Calculated properties

Calculations on SrCaMg4In2O2 (P4/mmm) (2 + 2 superlattice) with DFT (r2SCAN) yield a density of states within about 0.4 eV of the Fermi level of 0.298 states/eV per atom.